(100) Cl6K2LiSc surface (space group I4/m, no. 87), slab thickness = 3.4 Å by GGA-PBEsol => E_vac − E_CBM 4.16 eV
LaIrCoO6 (space group P312), (11-20) surface, 5.0 Å film by r²SCAN => E_vac − E_CBM 5.35 eV
(11-20) AgO2Tl surface (space group R-3m, no. 166), slab thickness = 3.4 Å by r²SCAN+D4 => E_vac − E_CBM 4.72 eV
(100) RbSbSr surface (space group P4/nmm, no. 129), slab thickness = 14.0 Å by HSEsol => E_vac − E_CBM 2.29 eV
(101) Br4CoCu2 surface (space group I-42m, no. 121), slab thickness = 4.9 Å by r²SCAN => E_vac − E_CBM 4.45 eV
(010) Bi2O2Sr2Te3 surface (space group C2/m, no. 12), slab thickness = 8.5 Å by GGA-PBEsol => E_vac − E_CBM 3.39 eV
Pb2HgS3 (space group C2/m), (100) surface, 12.0 Å film by GGA-PBEsol => E_vac − E_CBM 3.53 eV
HgInPSe (space group R3m), (11-20) surface, 6.3 Å film by BEEF-vdW => E_vac − E_CBM 4.58 eV
(010) SSe2Y2 surface (space group Immm, no. 71), slab thickness = 11.2 Å by HSE => E_vac − E_CBM 3.81 eV
AsS6Sb3, ultrathin sheet by LDA (remark: doubtful) => E_vac − E_CBM 4.66 eV
(001) OSiSr3 surface (space group Pnma, no. 62), slab thickness = 14.1 Å by r²SCAN => E_vac − E_CBM 1.54 eV
SnTeS4, sheet by HSE => E_vac − E_CBM 4.89 eV
(11-20) AsCuGeSe surface (space group R3m, no. 160), slab thickness = 7.9 Å by r²SCAN+SOC => E_vac − E_CBM 4.76 eV
KScO2 (space group P63/mmc), (11-20) surface, 8.0 Å film by r²SCAN+D3(BJ) => E_vac − E_CBM 0.69 eV
(110) SnTe4Zr surface (space group Imma, no. 74), slab thickness = 8.4 Å by r²SCAN => E_vac − E_CBM 5.43 eV
strontium nitride fluoride (Sr2NF) (space group Fd-3m, no. 227), (001)-oriented surface, slab thickness = 13.2 Å by HSE => E_vac − E_CBM 1.24 eV
Cd2Hg3Te5 (space group Imm2), (100) surface, 6.9 Å film by GGA-PBEsol => E_vac − E_CBM 3.97 eV
Pb5S3Se2 (space group I4/mmm), (110) surface, 9.0 Å film by r²SCAN => E_vac − E_CBM 3.42 eV
RhSbO4 (space group P21/c), (010) surface, 9.2 Å film by MS-PBEl => E_vac − E_CBM 5.52 eV
(010) KNa2P surface (space group Pmmn, no. 59), slab thickness = 16.0 Å by GGA-PBEsol => E_vac − E_CBM 2.26 eV
Sr2AsCl (space group R-3m), (11-20) surface, 4.5 Å film by r²SCAN => E_vac − E_CBM 2.11 eV
(100) Hg2MgTe5Zn2 surface (space group I-4m2, no. 119), slab thickness = 6.7 Å by HSEsol => E_vac − E_CBM 3.81 eV
(11-20) BrCa4IN2 surface (space group R-3m, no. 166), slab thickness = 5.6 Å by HSE => E_vac − E_CBM 2.19 eV
orthorhombic ZnSnN2 (space group Pna21), (100) surface, 8.8 Å film by HSE12s => E_vac − E_CBM 4.71 eV
(10-10) Ba2F6Mg surface (space group P-3m1, no. 164), slab thickness = 14.9 Å by HSE => E_vac − E_CBM 0.53 eV
indium sulfide (In2S3) (space group Fddd, no. 70), (010)-oriented surface, slab thickness = 5.4 Å by HISS => E_vac − E_CBM 3.69 eV
(001) CaF6Sn surface (space group Fm-3m, no. 225), slab thickness = 12.7 Å by WC => E_vac − E_CBM 4.12 eV
(010) AlO6ScY2 surface (space group P21/c, no. 14), slab thickness = 8.3 Å by HSE => E_vac − E_CBM 2.13 eV
Lu2TlF7 (space group Cmmm), (100) surface, 10.3 Å film by HSE => E_vac − E_CBM 2.10 eV
CaAg2S2 (space group P-3m1), (11-20) surface, 10.3 Å film by r²SCAN => E_vac − E_CBM 3.56 eV
(0001) Ba3CrN3 surface (space group P63/m, no. 176), slab thickness = 10.8 Å by GGA-PBEsol => E_vac − E_CBM 1.94 eV
Br6CdV2, Hf on the vanadium site (Hf_V) in a sheet, site fraction 1/10 by GGA-PBEsol => E_vac − E_CBM 3.72 eV